Calculated properties

At the DFT (PBEsol) level, Si substituting for Cu at the Σ5 (210)[001] symmetric tilt grain boundary in fcc Cu (one Si atom per 0.14 nm² of boundary, pulled along its normal at 0 K with the lateral lattice held, 30-site bicrystal 3.6 Å across at its narrowest with boundaries 12 Å apart, strain counted from the clean bicrystal's length, tension positive) (remark: not fully relaxed) shows a tensile stress at 17.25% strain of 13.2 GPa, a tensile stress at 18% strain of 13.1 GPa, a tensile stress at 21% strain of 12.0 GPa and a tensile stress at 24% strain of 11.5 GPa.

According to DFT (r2SCAN), the Σ3 (112)[1-10] symmetric tilt grain boundary in CsCl-type IrAl (elongated normal to the grain boundary at 0 K with transverse dimensions constrained, 40-site bicrystal of least width 4.2 Å, boundaries separated by 12 Å, 450 eV plane-wave cutoff, strain based on the clean bicrystal's length, positive values tensile) (remark: not fully relaxed) has a tensile stress at 14.25% strain of 20.6 GPa and a tensile stress at 15% strain of 20.5 GPa.

According to RPBE, the Σ3 (111)[1-10] symmetric tilt grain boundary in fluorite NiSi2 (elongated normal to the grain boundary at 0 K with transverse dimensions constrained, 30-site bicrystal of least width 3.8 Å, boundaries separated by 16 Å, 450 eV plane-wave cutoff, strain based on the clean bicrystal's length, positive values tensile) (remark: not fully relaxed) has a tensile stress at 9% strain of 6.0 GPa.

According to DFT (r2SCAN), interstitial O at the Σ7 (321)[-111] symmetric tilt grain boundary in bcc W (one oxygen atom for every 0.38 nm² of grain boundary, elongated normal to it at 0 K with transverse dimensions constrained, 60-site bicrystal of least width 5.5 Å, boundaries separated by 13 Å, strain based on the clean bicrystal's length, positive values tensile) (remark: not fully relaxed) has a tensile stress at 15% strain of 16.2 GPa and a tensile stress at 18% strain of 16.4 GPa.

At the DFT (PBEsol) level, Cd substituting for Al at the Σ7 (321)[-111] symmetric tilt grain boundary in fcc Al (one cadmium atom for every 0.30 nm² of grain boundary, elongated normal to it at 0 K with transverse dimensions constrained, 52-site bicrystal of least width 4.9 Å, boundaries separated by 14 Å, strain based on the clean bicrystal's length, positive values tensile) shows a tensile stress at 0% strain of -0.7 GPa, a tensile stress at 3% strain of 2.4 GPa, a tensile stress at 6% strain of 4.6 GPa, a tensile stress at 9% strain of 6.2 GPa, a tensile stress at 12% strain of 7.4 GPa and a tensile stress at 15% strain of 8.0 GPa.

According to DFT (r2SCAN), the Σ11 (332)[1-10] symmetric tilt grain boundary in bcc Mo (elongated normal to the grain boundary at 0 K with transverse dimensions constrained, 38-site bicrystal of least width 4.5 Å, boundaries separated by 13 Å, 450 eV plane-wave cutoff, strain based on the clean bicrystal's length, positive values tensile) (remark: not fully relaxed) has a tensile stress at 15% strain of 17.5 GPa.

At the RPBE level, the (112)[1-10] symmetric tilt grain boundary in C11b WSi2 (pulled along its normal at 0 K with the lateral lattice held, 42-site bicrystal 4.5 Å across at its narrowest with boundaries 14 Å apart, 450 eV cutoff, strain counted from the clean bicrystal's length, tension positive) shows a tensile stress at 0% strain of 0.2 GPa, a tensile stress at 3% strain of 10.4 GPa, a tensile stress at 6% strain of 17.5 GPa, a tensile stress at 9% strain of 21.5 GPa, a tensile stress at 10.5% strain of 22.7 GPa and a tensile stress at 11.25% strain of 23.1 GPa.

At the RPBE level, the Σ3 (111)[1-10] symmetric tilt grain boundary in L12 Al3Sc (elongated normal to the grain boundary at 0 K with transverse dimensions constrained, 40-site bicrystal of least width 5.8 Å, boundaries separated by 12 Å, 450 eV plane-wave cutoff, strain based on the clean bicrystal's length, positive values tensile) (remark: not fully relaxed) shows a tensile stress at 21% strain of 8.6 GPa.

At the DFT (r2SCAN) level, the Σ9 (221)[1-10] symmetric tilt grain boundary in fcc Ag (pulled along its normal at 0 K with the lateral lattice held, 80-site bicrystal 5.8 Å across at its narrowest with boundaries 14 Å apart, 450 eV cutoff, strain counted from the clean bicrystal's length, tension positive) (remark: not fully relaxed; a rearranged structure's, as it has already given way in part) shows a tensile stress at 18.75% strain of 6.0 GPa, a tensile stress at 19.5% strain of 6.1 GPa, a tensile stress at 21% strain of 6.0 GPa and a tensile stress at 24% strain of 5.5 GPa.

According to RPBE, interstitial B at the Σ5 (310)[001] symmetric tilt grain boundary in CsCl-type NiAl (one boron atom for every 0.52 nm² of grain boundary, elongated normal to it at 0 K with transverse dimensions constrained, 112-site bicrystal of least width 5.7 Å, boundaries separated by 13 Å, strain based on the clean bicrystal's length, positive values tensile) has a tensile stress at 18% strain of 19.3 GPa.

At the DFT (PBEsol) level, perfect-crystal RhAl (CsCl structure type) (strained in tension perpendicular to (111) at 0 K, lateral lattice vectors frozen, shear not allowed, minimal cell and hence no slip, tensile stress > 0) shows a tensile stress at 18% strain of 28.8 GPa, a tensile stress at 21% strain of 29.7 GPa, a tensile stress at 24% strain of 30.2 GPa, a tensile stress at 27% strain of 30.3 GPa, a tensile stress at 27.75% strain of 30.3 GPa and a tensile stress at 28.5% strain of 30.3 GPa.